Simulation summary

compound & symmetry & functional & result \\
\hline
IrPd4In5 & P4/mmm & DFT-r2SCAN & mean Bader effective charge Q_B of Ir -0.96 e; mean Bader effective charge Q_B of Pd -0.61 e; mean Bader effective charge Q_B of In 0.68 e \\
Hf4RuRh3 & I4/mmm & DFT-r2SCAN & incompressibility 192 GPa \\
Ag2Ni2PtO6 & C2/m & r²SCAN+U & local magnetic moment on Ag -0.17 μ_B; local magnetic moment on Ni 1.45 μ_B; local magnetic moment on Pt -0.14 μ_B \\
Tl2CdUS4 & P2/m & r²SCAN+rVV10 & effective mass of electrons 1.80 m₀ \\